Relaxed structures from a DFT study of gaseous Cu(acac)(PMe3); name: (acetylacetonato)(trimethylphosphine)copper

They can include metastable forms and fragments. An ion may have rearranged or come apart. Learned potentials proposed many of the starting structures.

The neutral form of Cu(acac)(PMe3) (8 C, 1 Cu, 16 H, 2 O and 1 P atoms, singlet), relaxed in ωB97X-D3(BJ):
28
pbc="F F F"
Cu 0.086 0.023 -0.163
C 0.58 -0.991 3.95
C -0.075 -0.561 2.652
O 0.696 -0.517 1.647
C -1.452 -0.251 2.663
C -2.22 0.165 1.554
C -3.694 0.454 1.764
O -1.801 0.328 0.37
H 1.403 -0.297 4.181
H 1.024 -1.989 3.813
H -0.122 -1.018 4.795
H -1.971 -0.342 3.618
H -4.284 -0.197 1.101
H -4.016 0.303 2.803
H -3.899 1.494 1.466
C 1.123 -1.306 -3.067
P 1.12 0.206 -2.049
C 2.893 0.624 -1.967
C 0.48 1.456 -3.211
H 0.086 -1.601 -3.284
H 1.599 -2.122 -2.504
H 1.664 -1.154 -4.014
H 3.015 1.592 -1.46
H 3.345 0.679 -2.97
H 3.415 -0.138 -1.371
H 1.053 1.47 -4.151
H 0.53 2.449 -2.741
H -0.576 1.239 -3.428

The cation of Cu(acac)(PMe3) (8 C, 1 Cu, 16 H, 2 O and 1 P atoms, charge +1, doublet), relaxed in ωB97X-D3(BJ):
28
pbc="F F F"
Cu 0.093 -0.276 0.864
C -1.649 -0.483 -2.898
C -1.362 -0.799 -1.456
O -0.443 -0.065 -0.928
C -2.068 -1.816 -0.801
C -1.878 -2.195 0.537
C -2.688 -3.301 1.146
O -1.024 -1.644 1.324
H -0.728 -0.623 -3.485
H -2.444 -1.116 -3.31
H -1.939 0.575 -2.984
H -2.821 -2.355 -1.375
H -2.005 -4.081 1.518
H -3.395 -3.739 0.432
H -3.236 -2.906 2.016
C 2.863 1.003 -0.466
P 1.643 1.37 0.814
C 2.565 1.713 2.33
C 0.855 2.919 0.322
H 3.433 0.102 -0.194
H 3.558 1.847 -0.587
H 2.341 0.819 -1.415
H 1.872 2.002 3.133
H 3.115 0.814 2.646
H 3.28 2.531 2.161
H 0.307 2.758 -0.617
H 1.611 3.704 0.176
H 0.144 3.242 1.097
